Calculated properties

The (110) surface of Au2AgAl in P4/mmm (4.4 Å film) was studied in DFT (r2SCAN), where its E$_{surf}$ equals 0.98 J m-2.
Cu$_3$MgO$_4$ in Cmmm, orthorhombic was studied in hybrid DFT (HSE06), where its largest atomic spin magnetic moment equals 0.779 μB.
Within MACE-MPA-0 (machine-learned potential), a neutral Fe-on-Ni antisite defect in Ni$_4$Pt$_4$Fe in I4/mmm, tetragonal (27-atom cell, from the pure elements) is found to have a formation energy E$_f$ of -0.20 eV.
Within DFT-LDA, a sheet of InClBr2 in C2 (1 layer) is found to have an electron affinity χ of 4.61 eV.
Within r2SCAN+SOC, CuCdGaS3 in Cm (remark: doubtful: it includes the strain energy of another functional's geometry) is found to have an E$_f$ of -0.73 eV atom⁻¹.
the (11$\bar{2}$0) PbLiRbCl$_6$ surface in P312, trigonal (9.9 Å film) was studied in HSEsol, where its calculated E$_{gap}$ equals 1.53 eV.
hexagonal Cu$_3$P was studied in hybrid DFT (HSE06), where its electronic density of states near the Fermi level (within about 0.4 eV) equals 0.083 states/eV per atom.
Within hybrid DFT (HSE06), BaAu2AgGa in I-4m2 is found to have an electronic density of states near the Fermi level (within about 0.4 eV) of 0.361 states/eV per atom.
Within DFT (PBEsol), Zn$_2$Er in Imma, orthorhombic is found to have an electronic density of states near the Fermi level (within about 0.2 eV) of 2.823 states/eV per atom, a spin polarization near E$_F$ of -76.52 % and a largest atomic spin magnetic moment of 2.472 μB.
Within r2SCAN+SOC, the (101) SnAu$_2$ surface in I4/mmm, tetragonal (17.0 Å film) is found to have an electron work function of 4.28 eV.
Within DFT-LDA, V7Pd in Im-3m is found to have a calculated E$_{gap}$ of 0.00 eV.
A neutral vacancy on the C sublattice (next to 3 Hf and 3 Ta) in VTa$_3$Hf$_2$C$_6$ in C2/m, monoclinic (36-atom cell) was studied in hybrid DFT (HSE06), where its electronic density of states near the Fermi level (within about 0.4 eV) equals 0.234 states/eV per atom.